DFT results

crystal; space group; method; density [g/cm³]; energy above competing phases [meV/atom]; cohesive energy [eV/atom]; states at Fermi level [per eV per atom]
Bi4Nb20O13; P4/mmm; r²SCAN; 8.61; 76; 6.22; 0.39